1. tetragonal Mn2CaO4 [I41/a, no. 88], bands: r2scan: r2SCAN meta-GGA frontier d-band width W 2.63 eV, dominant hopping parameter t for the frontier d bands 0.498 eV, spread in frontier d-orbital energies εd 0.51 eV
2. orthorhombic vanadium oxide dichloride [Imm2, no. 44]: DFT (PBEsol) frontier d-band width W 4.50 eV, dominant hopping parameter t for the frontier d bands 0.459 eV, spread in frontier d-orbital energies εd 2.92 eV
3. CdI2-type cobaltous bromide, bands: r2scan: r2SCAN meta-GGA frontier d-band width W 2.07 eV, dominant hopping parameter t for the frontier d bands 0.160 eV, spread in frontier d-orbital energies εd 1.51 eV
4. tetragonal NiNaRb2F6 [I4/mmm, no. 139], bands: r2scan: r2SCAN meta-GGA frontier d-band width W 2.31 eV, dominant hopping parameter t for the frontier d bands 0.029 eV, spread in frontier d-orbital energies εd 2.10 eV
5. orthorhombic sodium trifluorocuprate [Pnma, no. 62], bands: r2scan: r2SCAN meta-GGA frontier d-band width W 1.64 eV, dominant hopping parameter t for the frontier d bands 0.260 eV, dimensionality of the strong-hopping network 3, spread in frontier d-orbital energies εd 0.56 eV
6. monoclinic chromous iodide [C2/m, no. 12]: DFT (PBEsol) frontier d-band width W 1.53 eV, dominant hopping parameter t for the frontier d bands 0.172 eV, spread in frontier d-orbital energies εd 0.46 eV
7. hexagonal cesium manganese triiodide [P63/mmc, no. 194], bands: r2scan: r2SCAN meta-GGA frontier d-band width W 2.42 eV, dominant hopping parameter t for the frontier d bands 0.218 eV, spread in frontier d-orbital energies εd 1.49 eV